Simulation summary

When LaIr4B4 (P42/n) is calculated with r2SCAN, the shear modulus is 92 GPa and the modulus of elasticity is 245 GPa.

When Bi12In3WO28 (P1) is calculated with r2SCAN, the shear modulus is 45 GPa and the modulus of elasticity is 116 GPa.

We ran r2SCAN+rVV10 on KCd(CO3)F (P-6c2) and found that its shear modulus is 22 GPa and its modulus of elasticity is 57 GPa.

When K5AuCl4 (C2/m) is calculated with r2SCAN+rVV10, the shear modulus is 10 GPa and the modulus of elasticity is 25 GPa.

When ordered LiIn0.5Al0.5S2 (I-4) is calculated with r2SCAN+rVV10, the shear modulus is 21 GPa and the modulus of elasticity is 54 GPa.

When Fe3InGe2 (P6/mmm) is calculated with r2SCAN, the shear modulus is 67 GPa and the modulus of elasticity is 170 GPa.

We ran r2SCAN on Ruddlesden-Popper Sr3Mo2O7 (I4/mmm) and found that its shear modulus is 75 GPa and its modulus of elasticity is 195 GPa.

When Cu3SiSe4 (I-42m) is calculated with r2SCAN+rVV10, the shear modulus is 26 GPa and the modulus of elasticity is 71 GPa.

We ran r2SCAN on Y4Pb2C (I4/mmm) and found that its shear modulus is 45 GPa and its modulus of elasticity is 112 GPa.

When Gd7Sc8RuO16 (Pm) is calculated with r2SCAN, the shear modulus is 44 GPa and the modulus of elasticity is 116 GPa.

We ran r2SCAN on Ag4Sn (I4/m) and found that its shear modulus is 23 GPa and its modulus of elasticity is 63 GPa.

We ran r2SCAN+rVV10 on Sc2SnO2 (I4/mmm) and found that its shear modulus is 36 GPa and its modulus of elasticity is 94 GPa.

When MoZnAl2 (I4/mmm) is calculated with r2SCAN, the shear modulus is 114 GPa and the modulus of elasticity is 274 GPa.

When Ti2VO5 (Cc) is calculated with r2SCAN+U, the shear modulus is 84 GPa and the modulus of elasticity is 218 GPa.

When YAlN2 (Pna21) is calculated with r2SCAN, the shear modulus is 57 GPa and the modulus of elasticity is 153 GPa.

We ran r2SCAN on kotoite (magnesium orthoborate) and found that its shear modulus is 86 GPa and its modulus of elasticity is 213 GPa.

When Heusler ScPd2Sn is calculated with r2SCAN, the shear modulus is 38 GPa and the modulus of elasticity is 105 GPa.

We ran r2SCAN+rVV10 on Ba4Pd (P2/m) and found that its shear modulus is 6 GPa and its modulus of elasticity is 14 GPa.

We ran r2SCAN on Co4Ga3Ge (Im-3m) and found that its shear modulus is 85 GPa and its modulus of elasticity is 221 GPa.

When D022 NbPd3 (I4/mmm) is calculated with PBEsol, the shear modulus is 95 GPa and the modulus of elasticity is 250 GPa.

We ran r2SCAN+U on NiSb2O6 (P42/mnm) and found that its shear modulus is 103 GPa and its modulus of elasticity is 263 GPa.

When Zr3AlN (Cmcm) is calculated with r2SCAN, the shear modulus is 98 GPa and the modulus of elasticity is 240 GPa.

When BiInTa2O8 (P2/c) is calculated with r2SCAN, the shear modulus is 67 GPa and the modulus of elasticity is 177 GPa.

When Mn3WO6 (R3) is calculated with r2SCAN+U, the shear modulus is 52 GPa and the modulus of elasticity is 140 GPa.

We ran PBEsol on Sr3PbZr4(AsO4)8 (C2) and found that its shear modulus is 31 GPa and its modulus of elasticity is 75 GPa.

We ran r2SCAN on ZnGa3ON3 (P1) and found that its shear modulus is 91 GPa and its modulus of elasticity is 235 GPa.

When LiTi3O6 (Cm) is calculated with r2SCAN, the shear modulus is 71 GPa and the modulus of elasticity is 189 GPa.

We ran r2SCAN on La18Mn8GaSb36 (C2) and found that its shear modulus is 29 GPa and its modulus of elasticity is 74 GPa.

When MoMn3Ni12 (P4/mmm) is calculated with r2SCAN, the shear modulus is 102 GPa and the modulus of elasticity is 261 GPa.

We ran r2SCAN on AcTiO3 (Pm-3m) and found that its shear modulus is 78 GPa and its modulus of elasticity is 205 GPa.

When Rh2Te3 (R-3c) is calculated with r2SCAN, the shear modulus is 45 GPa and the modulus of elasticity is 118 GPa.

When Mg3V2O8 (Cmce) is calculated with r2SCAN, the shear modulus is 71 GPa and the modulus of elasticity is 177 GPa.